Simulation summary

interstitial C at the metastable form of the coincidence interface of RuAl(110) with O-terminated α-quartz SiO2(0001), one solute atom per 1.26 nm², matched at 10:6 surface cells, rotated by 0°, SiO2 strained by 1.1% and -1% | r²SCAN (remark: not checked against measurements; an idealized interface, with no sites tried inside the SiO2; the partner has distorted; the clean interface may be only metastable; the host has moments that may be an artifact; the interface was relaxed in a higher electronic state; the conductor would break within itself first; the fracture surfaces are metastable; the bare oxygen-rich face may have a lower form) | E_seg^FS, interstitial solute from bulk RuAl to the RuAl fracture surface (negative = bound): -1.31 eV
interstitial B at the coincidence interface of RuAl(110) with N-terminated TiN(111), one solute atom per 1.64 nm², matched at 13:21 surface cells, rotated by 11.3°, TiN strained by 1.7% and -1.2% | r²SCAN (remark: not checked against measurements; an idealized interface, with no sites tried inside the TiN; the host has moments that may be an artifact) | free surface segregation energy, bulk RuAl interstitial site → TiN fracture surface (negative when surface-bound): -2.77 eV
interstitial C at the coincidence interface of RuAl(110) with Ti(0001), one solute atom per 1.26 nm², matched at 10:18 surface cells, rotated by 5.3°, Ti strained by -2.2% and -4.2% | r²SCAN (remark: not checked against measurements; an idealized interface, with no sites tried inside the Ti; a lower, rearranged form isn't counted; the conductor would break within itself first) | E_seg^FS, interstitial solute from bulk RuAl to the RuAl fracture surface (negative = bound): -1.05 eV